Calculated properties

## hexagonal silicon carbide (SiC) [P6₃mc], chlorine on the carbon sublattice at the C core of a basal 90° Shockley partial, 4H polytype, Burgers vector 1/3⟨1-100⟩, line along ⟨11-20⟩, glide plane (0001), core structure: glide set, with the single-period reconstruction, one defect per 12.3 Å of line
dielectric-dependent r2SCAN hybrid on r2SCAN geometries results
remark: the same calculation in r2SCAN missed its lab check in Si; the clean core has a lower form, which was corrected for
binding energy to the dislocation (positive if they attract, Fermi level at mid-gap, charge +1 at the core and +3 in the bulk): 3.16 eV

## Si [Fd-3m], interstitial Na at the perfect 60° dislocation, Burgers vector 1/2⟨110⟩, line along ⟨110⟩, glide plane (111), core structure: glide set, with a 5/7 ring and its core atoms paired along the line, one defect per 15.4 Å of line
DFT (r2SCAN) results
remark: this method missed its lab check
binding energy to the dislocation (positive if they attract, Fermi level 0.21 eV above the valence band): 1.96 eV
binding energy to the dislocation (positive if they attract, Fermi level 0.34 eV above the valence band): 1.96 eV